LDA predicts that the Ta-Cr-Mn compound TaCr2Mn (space group F-43m, no. 216) (-1.2% isotropic strain within the (111) plane) has a density of states within about 0.2 eV of the Fermi level of 0.705 states/eV per atom and a mean Fermi velocity of 2.320 10⁵ m/s.
PBEsol gives RuPdP (space group F-43m) a density of states within about 0.2 eV of the Fermi level of 0.389 states/eV per atom, a mean Fermi velocity of 7.259 10⁵ m/s, a shear modulus (Hill average) of 92.03 GPa, a Young's modulus (Hill average) of 244.4 GPa, an elastic constant C11 of 466.2 GPa and an elastic constant C12 of 122.2 GPa.
MS2 gives yttrium scandium oxide (Y3ScO) (space group Pm-3m, no. 221) a density of states within about 0.2 eV of the Fermi level of 1.294 states/eV per atom.
HSE06 predicts that PbGeTe4 (space group I422, no. 97) (-0.5% isotropic strain within the (001) plane) has a density of states within about 0.2 eV of the Fermi level of 0.101 states/eV per atom, an energy relative to the unstrained cell of 0.465 meV/atom and a mean in-plane stress, positive in tension of -0.469 GPa.
rev-vdW-DF2 gives Ta3Ru4Cu (space group Pmmm) (+1.5% uniaxial strain along [001]) a density of states within about 0.2 eV of the Fermi level of 0.345 states/eV per atom.
rVV10 predicts that sodium ruthenium chloride (Na2RuCl6) (space group R-3, no. 148) (using the Na2RuBr6 cell parameters) has a density of states within about 0.2 eV of the Fermi level of 0.734 states/eV per atom, a spin polarisation near the Fermi level of -100 % and a largest spin moment on one atom of 1.391 μB.
WC gives the Ti-Rh compound TiRh7 (space group Fm-3m, no. 225) a density of states within about 0.2 eV of the Fermi level of 0.880 states/eV per atom.
LDA gives the Ti-Ag-Al compound TiAgAl2 (space group Fm-3m, no. 225) a density of states within about 0.2 eV of the Fermi level of 0.885 states/eV per atom and a mean Fermi velocity of 2.726 10⁵ m/s.
MS2 gives the Ta-Pd compound TaPd2 (space group Immm, no. 71) (+3.6% isotropic strain within the (001) plane) (remark: doubtful: the average over energy may be far from the value at the Fermi level itself, and can even change the other way) a density of states within about 0.2 eV of the Fermi level of 0.634 states/eV per atom.
WC predicts that Cu2AgZn (space group P4mm) has a density of states within about 0.2 eV of the Fermi level of 0.293 states/eV per atom and a mean Fermi velocity of 10.50 10⁵ m/s.
HSE06 predicts that the Sr-Au compound SrAu (space group R-3m, no. 166) has a density of states within about 0.2 eV of the Fermi level of 0.476 states/eV per atom, a mean Fermi velocity of 6.555 10⁵ m/s, a shear modulus (Hill average) of 8.71 GPa, a Young's modulus (Hill average) of 23.34 GPa, an elastic constant C11 of 59.70 GPa and an elastic constant C12 of 41.28 GPa.
r2SCAN+SOC gives LaSi3 (space group Pmmn) a density of states within about 0.2 eV of the Fermi level of 0.418 states/eV per atom.